Computed values

At the RPBE level, a single Mo adatom on Rh(111) with both in-plane lattice constants reduced by 1.5% (remark: not checked against measurements) shows a surface migration energy by the hopping mechanism, easiest direction of 0.394 eV.